Calculations on an O atom (bonded to 1 In, 1 Ga and 1 Zn; 3.71 Å from the defect) at an O vacancy holding one H (charge -1; as H on metal; the missing O was bonded to 2 In, 1 Ga and 1 Zn; nearest metals Zn at 2.1 Å, Ga at 2.2 Å, In at 2.6 Å, Ga at 3.2 Å and In at 3.2 Å) in a-InGaZnO₄ at a low density of 4.75 g/cm³ with r2SCAN (remark: not checked against measurements; a learned potential made the glass; it may ionize in a larger cell; metals trap two of the electrons, and in HSE06 such forms are almost never as stable as charge +1; includes a lasting rearrangement of the glass; without the cell's charged background, about 0.2 eV higher per unit of positive charge; with the core hole its sign may differ) yield an initial-state O 1s binding-energy shift (relative to its element's mean in the defect-free film) of -0.34 eV and an initial-state O 1s binding-energy shift (relative to the same atom without the defect) of -0.07 eV.